NaFeO$_{4}$Se (No. 19) | r²SCAN+U+rVV10 | maximum on-site magnetic moment: 3.94 μ_B | μ_0M_s: 0.00 T | energy gain of the FM state over the most stable alternative spin configuration: -93.6 meV per magnetic atom
Fe$_{2}$MnV$_{4}$ (No. 12) | r2SCAN | modulus of rigidity: 73 GPa | Young's modulus of elasticity: 183 GPa
W$_{9}$Se$_{13}$S$_{17}$ (001) (No. 1) | r²SCAN+rVV10 | γ$_{surf}$: 0.13 J m⁻²
Sb$_{2}$O$_{5}$ (No. 15) | r²SCAN+U | heat of formation: -1.52 eV atom⁻¹; vs measured: formation enthalpy -232 kcal/mol (298 K)
ε1-Cu3Ge (Pmmn) | r2SCAN | volume: 12.4 Å^3/atom
ZnGe$_{2}$(NH$_{3}$)$_{2}$(CH$_{3}$)$_{2}$SeS$_{3}$ (No. 1) | DD-RSH-CAM with spin-orbit coupling | calculated smallest vertical gap relative to the band gap E$_{g}$, both from DD-RSH-CAM: 0.00 eV
HfFeP (Pnma), (101) surface | r2SCAN | γ$_{surf}$: 2.20 J m⁻²
Ti2VTeSe4 (P1) | r²SCAN+rVV10 | density ρ: 5.68 g/cm^3 | ΔE vs. competing phases: 26 meV per atom | cohesive energy: 4.66 eV atom⁻¹ | N(E$_{F}$): 0.22 per eV per atom
Fe$_{4}$VZr (No. 216) | r2SCAN | heat of formation: -0.08 eV atom⁻¹
Pd$_{2}$CuRb$_{2}$S$_{4}$ (No. 69) | r²SCAN+rVV10 | density ρ: 4.47 g/cm^3 | ΔE vs. competing phases: 33 meV per atom | cohesive energy: 3.78 eV atom⁻¹
Be$_{4}$CaCN$_{2}$ (No. 164) | HSE06 | calculated smallest valence-to-conduction band separation at the same k-point: 1.62 eV
Zn$_{3}$CaS$_{4}$ (No. 31) | r2SCAN | density ρ: 3.69 g/cm^3 | ΔE vs. competing phases: 22 meV per atom | cohesive energy: 3.62 eV atom⁻¹